First-principles data

amorphous InGaZnO4, O atom (bonded to 1 In, 1 Ga and 1 Zn; 2.91 Å from the defect) at interstitial H (charge -1; as H on metal; nearest metals Zn at 1.7 Å, In at 1.9 Å, Zn at 2.6 Å, Zn at 3.4 Å and Ga at 3.4 Å) | r²SCAN (remark: such values missed their lab check; a learned potential made the glass; usually not the lowest form at this charge) | NQCC C_Q for ¹⁷O 4.08 MHz | quadrupole asymmetry parameter η 0.48